{"formula": "*RuH2(PF3)3 → *RuH(PF3)3 + *H on the Al/Ru-terminated RuAl(110) facet", "xc": "rev-vdW-DF2", "remark": "this method missed its lab check", "ETS − EIS, with the adsorbed reactant as initial state [eV]": 0.01}